DFT results

MS-B86bl predicts that a neutral Se(S) center (site 4 of 5) in Mg2Pb5S5Se2 (#8) (supercell size: 42 atoms) has a calculated widest gap near the Fermi level of 0.314 eV and a calculated gap between filled and empty levels of 0.314 eV.
HISS predicts that orthorhombic BaSi2 (Pnma) has a calculated widest gap near the Fermi level of 1.429 eV and a calculated gap between filled and empty levels of 1.429 eV. Experimentally, it has a band gap of 1.3 eV (orthorhombic BaSi2 type, 300 K, indirect).
DFT-r2SCAN gives Mn substituting for Si (site 2 of 4) in 8H-SiC (P63mc) (3.12% Mn) a calculated widest gap near the Fermi level of 0.551 eV and a calculated gap between filled and empty levels of 0.000 eV. In experiments on undoped SiC (8H, P63mc), the band gap is 2.86 eV (indirect, exciton gap).
DFT-HSE06 gives a neutral S(Hg) center in HgIn2S4 thiospinel (supercell size: 28 atoms) a calculated widest gap near the Fermi level of 0.847 eV and a calculated gap between filled and empty levels of 0.847 eV. When undoped HgIn2S4 (spinel, Fd-3m) is measured, the band gap is 2.0 eV (300 K, direct, optical).